Simulation summary

Calculations on N_C (next to 6 Ta) in ordered Ta₀.₅Nb₀.₅C in R-3m, No. 166 (25% N) with rev-vdW-DF2 yield a DOS near E_F (about ±0.4 eV) of 0.331 states/eV per atom.
With GGA-PBEsol, we obtain for CuGaZr₄ in I422, No. 97 a DOS near E_F (about ±0.4 eV) of 1.040 states/eV per atom.
With r²SCAN, we obtain for V_O⁰ (6-fold site) in NbO₈Sr₆ in Fm-3m, No. 225 (30-atom cell) a DOS near E_F (about ±0.4 eV) of 0.421 states/eV per atom.
Calculations on Lu_Ta in CGaTa₂ MAX phase in P6₃/mmc, No. 194 (1 in 16) with r2SCAN+SOC yield a DOS near E_F (about ±0.4 eV) of 0.324 states/eV per atom.
Calculations on Co₇Ni₂Y₃ in C2/m, No. 12 with GGA-PBEsol (remark: doubtful: it relaxed to a cell whose proportions differ from the given one's by over 8%) yield a DOS near E_F (about ±0.4 eV) of 1.229 states/eV per atom, a spin polarisation of the electronic states near the Fermi level of -47.47 % and a maximum atom-resolved spin moment of 1.223 Bohr magnetons.
Calculations on Co₆Ga₅Hf in Cmmm, No. 65 with GGA-PBEsol yield a DOS near E_F (about ±0.4 eV) of 0.606 states/eV per atom, a spin polarisation of the electronic states near the Fermi level of 11.70 %, a shear modulus (VRH average) of 58.57 GPa, a polycrystalline Young's modulus (Hill) of 159.5 GPa, a maximum atom-resolved spin moment of 0.297 Bohr magnetons and a Poisson's ratio (Hill) of 0.362.
Calculations on Al_Pd in PdSe₂ (palladium diselenide) in Pa-3, No. 205 (1 in 8) with DFT-LDA yield a DOS near E_F (about ±0.4 eV) of 0.570 states/eV per atom.
With GGA-PBEsol, we obtain for V_Cu⁰ (next to 4 Ag and 8 Cu) in Ag₂Cu₃ in P4₂/m, No. 84 (30-atom cell) a DOS near E_F (about ±0.4 eV) of 0.291 states/eV per atom.
Calculations on Ir_Co (site 2 of 3) in Co₅MoTi₆ in C2/m, No. 12 (1 in 15) with r²SCAN (remark: doubtful: the cells may be in different spin or electronic states, so their differences needn't come from the stated change) yield a DOS near E_F (about ±0.4 eV) of 0.568 states/eV per atom and a net spin magnetisation per cell of 8.827 Bohr magnetons.
Calculations on Zr_As⁰ (6-fold site) in ordered Zr₀.₅Ti₀.₅As in R3m, No. 160 (28-atom cell) with r²SCAN yield a DOS near E_F (about ±0.4 eV) of 0.539 states/eV per atom.
With r²SCAN, we obtain for Co₅Pd₃ in Amm2, No. 38 a DOS near E_F (about ±0.4 eV) of 0.771 states/eV per atom, a spin polarisation of the electronic states near the Fermi level of -67.35 %, a maximum atom-resolved spin moment of 2.097 Bohr magnetons and a ΔE_mix vs. P63/mmc Co and P63/mmc Pd of 11.57 meV per atom.
With r²SCAN, we obtain for Au₃Pd₄Y in Pmma, No. 51 a DOS near E_F (about ±0.4 eV) of 0.307 states/eV per atom.
With GGA-PBEsol, we obtain for Zn substituting for Mg in MgPt2 in I41/amd (1 in 8) a DOS near E_F (about ±0.4 eV) of 0.481 states/eV per atom.
With TM, we obtain for S_Sn⁰ in Ni₃S₂Se₂Sn in C2, No. 5 (32-atom cell) a DOS near E_F (about ±0.4 eV) of 0.768 states/eV per atom.
With DFT-LDA, we obtain for V_F⁰ (6-fold site) in F₅PdRb₂ in P4/mmm, No. 123 (32-atom cell) a DOS near E_F (about ±0.4 eV) of 0.093 states/eV per atom.
With HSE, we obtain for Zn substituting for Mg in Mg2Pt9Ag in P4/mmm (1 in 4) a DOS near E_F (about ±0.4 eV) of 0.614 states/eV per atom.
Calculations on a neutral Ga-on-Ca antisite (14-fold site) in Ca5MgGa2 in Fmmm (32-atom cell) with DFT-LDA yield a DOS near E_F (about ±0.4 eV) of 0.862 states/eV per atom.
With r²SCAN, we obtain for C₂GePbSi₂Sn₂ in C2, No. 5 a DOS near E_F (about ±0.4 eV) of 0.107 states/eV per atom and a ΔE_mix vs. I212121 GeSiCSn and I212121 PbSiCSn of 38.36 meV per atom.
With DFT-LDA, we obtain for ordered IrAl₀.₅In₀.₅O₄ in P-1, No. 2 a DOS near E_F (about ±0.4 eV) of 0.478 states/eV per atom.
Calculations on Mn_V in Ru₃V₂ in I4/mmm, No. 139 (1 in 10) with r²SCAN yield a DOS near E_F (about ±0.4 eV) of 0.742 states/eV per atom, a spin polarisation of the electronic states near the Fermi level of 7.24 %, a net spin magnetisation per cell of 4.58 Bohr magnetons and a maximum atom-resolved spin moment of 3.658 Bohr magnetons.
With HSE, we obtain for In₃RuY in Pm-3m, No. 221 a DOS near E_F (about ±0.4 eV) of 0.337 states/eV per atom.
With HSE12s, we obtain for Ta_Hf⁰ (site 2 of 2) in C₆Hf₃NbTa₂ in P-3m1, No. 164 (36-atom cell) a DOS near E_F (about ±0.4 eV) of 0.230 states/eV per atom.
With v2-sregTM, we obtain for Pd₂Zr in I4/mmm, No. 139 a DOS near E_F (about ±0.4 eV) of 0.562 states/eV per atom.
With MS1, we obtain for Na substituting for Si in Cr3Si in Pm-3n (1 in 8) a DOS near E_F (about ±0.4 eV) of 0.671 states/eV per atom.